DFT results

| crystal | system | method | remark | onset of the O K-edge absorption (where the cross-section reaches 0.25 Mb) [eV] | centroid of the O K-edge absorption (over 528 to 548 eV) [eV] | peak energy of the O K-edge absorption (1st of 2 peaks) [eV] | peak energy of the O K-edge absorption (2nd of 2 peaks) [eV] |
|---|---|---|---|---|---|---|---|
| amorphous In-Ga-Zn-O (In:Ga:Zn = 1:3:2) | O atom (neighbours Ga at 1.87 Å (which has 4 O), Ga at 1.88 Å (4 O), In at 2.16 Å (5 O); 2.72 Å from the defect) at an O vacancy (charge +2; the missing O was bonded to 2 In and 1 Ga; nearest metals In at 2.2 Å, Ga at 2.8 Å, In at 3.0 Å, Zn at 3.2 Å and Ga at 3.3 Å), 1 eV broadening, energy scale calibrated to ZnO's measured peak | LAK with a full core hole on r2SCAN geometries | such values missed their lab check; a learned potential made the glass | 531.99 | 538.21 | 535.3 | 540.5 |